Calculated properties

formula, case, method, remark, Gibbs free energy of activation ΔG‡ at 80 °C for the greatest climb from the reactants or any previously reached minimum [kJ mol⁻¹], common logarithm of the transition-state theory (TST) rate per bond per second in 1 molar etchant at 80 °C
HF2⁻ attack on Si(SiH3)3-H (a cluster representing silicon) with Si–H cleavage in water, "cluster-continuum, 1 added explicit waters, etchant at 1 M, addition–elimination via an adduct", ωB97M-V/SMD//B3LYP-D4, "this method missed its lab check; the change with temperature is unreliable; rough, as its top isn't a saddle; with so few waters the barrier may be far off", 96.9, -1.5